According to r2SCAN-D4//PBE0-D3(BJ), the gas-phase reaction WCl3(NH2)3 → WCl2(NH2)3 + Cl has a bond dissociation enthalpy, ΔH_298 of 254.2 kJ/mol.

According to r2SCAN-D4//PBE0-D3(BJ), the gas-phase reaction SeCl(OEt) → SeCl + OEt (remark: not checked against measurements) has a bond dissociation enthalpy, ΔH_298 of 215.2 kJ/mol.

At the ωB97M(2)//PBE0-D3(BJ) level, the gas-phase reaction ZnHEt → ZnEt + H shows a bond dissociation enthalpy, ΔH_298 of 329.5 kJ/mol.

At the PBE0-D3(BJ) level, the gas-phase reaction SnMe2 → SnMe + Me (remark: spin-orbit coupling is treated only roughly) shows a bond dissociation enthalpy, ΔH_298 of 225.2 kJ/mol and a reaction entropy at a temperature of 298 K and a pressure of 1 bar of 134 J/(mol K).

At the PBE0-D3(BJ) level, the gas-phase reaction Zn(allyl)2 → Zn(allyl) + allyl (remark: not checked against measurements) shows a bond dissociation enthalpy, ΔH_298 of 213.6 kJ/mol and a reaction entropy at a temperature of 298 K and a pressure of 1 bar of 175 J/(mol K).

According to r2SCAN-D4//PBE0-D3(BJ), the gas-phase reaction LaCp2F → LaCp2 + F (remark: not checked against measurements) has a bond dissociation enthalpy, ΔH_298 of 644.6 kJ/mol.

According to ωB97M(2)//PBE0-D3(BJ), the gas-phase reaction Hf(NMe2)(OiPr)3 → Hf(NMe2)(OiPr)2 + OiPr (remark: not checked against measurements) has a bond dissociation enthalpy, ΔH_298 of 500.6 kJ/mol.

According to CCSD(T)//PBE0-D3(BJ), the gas-phase reaction AlMe2Cl → AlMeCl + Me (remark: not checked against measurements) has a bond dissociation enthalpy, ΔH_298 of 345.3 kJ/mol.

At the PBE0-D3(BJ) level, the gas-phase reaction Y(NHMe)3 → Y(NHMe)2 + NHMe (remark: not checked against measurements) shows a bond dissociation enthalpy, ΔH_298 of 352.4 kJ/mol and a reaction entropy at a temperature of 298 K and a pressure of 1 bar of 167 J/(mol K).

At the CCSD(T)//PBE0-D3(BJ) level, the gas-phase reaction BMe2F → BMeF + Me (remark: not checked against measurements) shows a bond dissociation enthalpy, ΔH_298 of 438.8 kJ/mol.

According to CCSD(T)//PBE0-D3(BJ), the gas-phase reaction Zr(SiMe3)(OMe)3 → Zr(OMe)3 + SiMe3 (remark: not checked against measurements) has a bond dissociation enthalpy, ΔH_298 of 246.4 kJ/mol.

At the r2SCAN-D4//PBE0-D3(BJ) level, the gas-phase reaction ZrF4(NH3) → ZrF4 + NH3 (remark: not checked against measurements) shows a bond dissociation enthalpy, ΔH_298 of 91.4 kJ/mol.

At the PBE0-D3(BJ) level, the gas-phase reaction Al(OH)3 → Al(OH)2 + OH (remark: not checked against measurements) shows a bond dissociation enthalpy, ΔH_298 of 513.7 kJ/mol and a reaction entropy at a temperature of 298 K and a pressure of 1 bar of 160 J/(mol K).

According to r2SCAN-D4//PBE0-D3(BJ), the gas-phase reaction Si(OMe)3(acac) → Si(OMe)3 + acac (acac: acetylacetonato) (remark: not checked against measurements) has a bond dissociation enthalpy, ΔH_298 of 411.8 kJ/mol.

At the ωB97M(2)//PBE0-D3(BJ) level, the gas-phase reaction WOI4 → WOI3 + I shows a bond dissociation enthalpy, ΔH_298 of 123.0 kJ/mol.

According to PBE0-D3(BJ), the gas-phase reaction Ta(OH)3 → Ta(OH)2 + OH (remark: not checked against measurements; a ground state's spin is unsure) has a bond dissociation enthalpy, ΔH_298 of 505.3 kJ/mol and a reaction entropy at a temperature of 298 K and a pressure of 1 bar of 136 J/(mol K).

At the ωB97M(2)//PBE0-D3(BJ) level, the gas-phase reaction InF3(CO) → InF3 + CO (remark: this method missed its lab check) shows a bond dissociation enthalpy, ΔH_298 of 47.2 kJ/mol.

According to ωB97M(2)//PBE0-D3(BJ), the gas-phase reaction Ti(MeCp)Et3 → Ti(MeCp)Et2 + Et has a bond dissociation enthalpy, ΔH_298 of 219.8 kJ/mol.

According to r2SCAN-D4//PBE0-D3(BJ), the gas-phase reaction Zn(acac)2 → Zn(acac) + acac (acac: acetylacetonato) (remark: not checked against measurements) has a bond dissociation enthalpy, ΔH_298 of 407.1 kJ/mol.

According to ωB97M-V//PBE0-D3(BJ), the gas-phase reaction Ge(hmds)2 → Ge(hmds) + hmds (hmds: bis(trimethylsilyl)amido) (remark: not checked against measurements) has a bond dissociation enthalpy, ΔH_298 of 350.4 kJ/mol, a Gibbs energy change on reaction at 298 K and 1 bar of 276 kJ/mol, a Gibbs energy change on reaction at 500 K and 1 bar of 224 kJ/mol and a Gibbs energy change on reaction at 700 K and 1 bar of 174 kJ/mol.

According to r2SCAN-D4//PBE0-D3(BJ), the gas-phase reaction Se(NiPr2)2 → Se(NiPr2) + NiPr2 (remark: not checked against measurements) has a bond dissociation enthalpy, ΔH_298 of 127.4 kJ/mol.

At the ωB97M(2)//PBE0-D3(BJ) level, the gas-phase reaction SiCl3(acac) → SiCl2(acac) + Cl (acac: acetylacetonato) shows a bond dissociation enthalpy, ΔH_298 of 284.7 kJ/mol.

According to PBE0-D3(BJ), the gas-phase reaction Y(allyl)3 → Y(allyl)2 + allyl (remark: not checked against measurements) has a bond dissociation enthalpy, ΔH_298 of 294.6 kJ/mol and a reaction entropy at a temperature of 298 K and a pressure of 1 bar of 192 J/(mol K).

According to ωB97M-V//PBE0-D3(BJ), the gas-phase reaction MoF4(OH) → MoF4 + OH (remark: not checked against measurements) has a bond dissociation enthalpy, ΔH_298 of 323.9 kJ/mol, a Gibbs energy change on reaction at 298 K and 1 bar of 276 kJ/mol, a Gibbs energy change on reaction at 500 K and 1 bar of 245 kJ/mol and a Gibbs energy change on reaction at 700 K and 1 bar of 214 kJ/mol.

According to CCSD(T)//PBE0-D3(BJ), the gas-phase reaction BF3 → BF2 + F (remark: not checked against measurements) has a bond dissociation enthalpy, ΔH_298 of 710.5 kJ/mol.

According to CCSD(T)//PBE0-D3(BJ), the gas-phase reaction InBr3(C2H4) → InBr3 + C2H4 has a bond dissociation enthalpy, ΔH_298 of 47.1 kJ/mol.

At the ωB97M-V//PBE0-D3(BJ) level, the gas-phase reaction Ga(OH)2 → Ga(OH) + OH (remark: not checked against measurements) shows a bond dissociation enthalpy, ΔH_298 of 203.9 kJ/mol, a Gibbs energy change on reaction at 298 K and 1 bar of 163 kJ/mol, a Gibbs energy change on reaction at 500 K and 1 bar of 134 kJ/mol and a Gibbs energy change on reaction at 700 K and 1 bar of 107 kJ/mol.

According to ωB97M-V//PBE0-D3(BJ), the gas-phase reaction SiMe3(SH) → SiMe3 + SH (remark: not checked against measurements) has a bond dissociation enthalpy, ΔH_298 of 402.8 kJ/mol, a Gibbs energy change on reaction at 298 K and 1 bar of 359 kJ/mol, a Gibbs energy change on reaction at 500 K and 1 bar of 329 kJ/mol and a Gibbs energy change on reaction at 700 K and 1 bar of 299 kJ/mol.

At the ωB97M-V//PBE0-D3(BJ) level, the gas-phase reaction Al(NMe2)(OH)2 → Al(NMe2)(OH) + OH (remark: not checked against measurements) shows a bond dissociation enthalpy, ΔH_298 of 543.7 kJ/mol, a Gibbs energy change on reaction at 298 K and 1 bar of 497 kJ/mol, a Gibbs energy change on reaction at 500 K and 1 bar of 465 kJ/mol and a Gibbs energy change on reaction at 700 K and 1 bar of 434 kJ/mol.

At the ωB97M(2)//PBE0-D3(BJ) level, the gas-phase reaction Si(OSiMe3)4 → Si(OSiMe3)3 + OSiMe3 (remark: not checked against measurements) shows a bond dissociation enthalpy, ΔH_298 of 609.2 kJ/mol.

According to ωB97M-V//PBE0-D3(BJ), the gas-phase reaction TaCl(NH2)4 → Ta(NH2)4 + Cl has a bond dissociation enthalpy, ΔH_298 of 426.5 kJ/mol, a Gibbs energy change on reaction at 298 K and 1 bar of 385 kJ/mol, a Gibbs energy change on reaction at 500 K and 1 bar of 357 kJ/mol and a Gibbs energy change on reaction at 700 K and 1 bar of 329 kJ/mol.

According to CCSD(T)//PBE0-D3(BJ), the gas-phase reaction ScCl3(OMe2) → ScCl3 + Me2O (remark: not checked against measurements) has a bond dissociation enthalpy, ΔH_298 of 157.1 kJ/mol.